We ran HSE on Ca_Hf-Li_i in monoclinic HfO2 (remark: some electrons of Li_i(-1) may be the host's own) and found that its pair binding energy (Fermi energy at the conduction band edge, energy released on pairing) is 0.24 eV.